Calculations on a neutral Ta-on-Ca antisite in CaTa2O6 (C2/m, no. 12) (vs. pure elements, 36 atoms/cell) with DFT (r2SCAN) yield a formation enthalpy of 6.07 eV.
With DFT-PBEsol, we obtain for K5AuI4 (001) (I4/mmm, no. 139) (17.3 Å thick) a specific surface energy of 0.10 J/m².
Calculations on TiMo2Ga2 (100) (P4/mbm, no. 127) (10.0 Å thick) with DFT-PBEsol yield a work function φ of 4.41 eV.
Calculations on Cd3S2Te (100) (Imm2, no. 44) (8.5 Å thick) with PBEsol+D3(BJ) yield an ionization potential of 5.76 eV.
Calculations on InNbO4 (110) (C2/m, no. 12) (11.1 Å thick) with hybrid DFT (HSE06) yield a specific surface energy of 0.67 J/m².
With DFT-PBEsol, we obtain for SrScP (P4/nmm, no. 129) (remark: without LO-TO splitting) a highest phonon wavenumber at q = 0 (without LO–TO splitting) of 327 cm^-1.
Calculations on a substitutional In impurity at the Ga site in Ca5GaGe2 (I4/mcm, no. 140) (1 out of 4) with rMS-RPBEl (remark: doubtful: the average over energy may be far from the value at the Fermi level itself, and can even change the other way) yield a density of states N(E) averaged over approximately E_F ± 0.4 eV of 0.591 states/eV per atom.
With DFT-PBEsol, we obtain for the (010) surface of CoTi2S4 (C2/m) (5.0 Å film) an avg. NN distance r_NN of 2.254 Å, a height difference between the highest and lowest nuclei in the film of 4.013 Å and a shortest interatomic distance of 2.173 Å.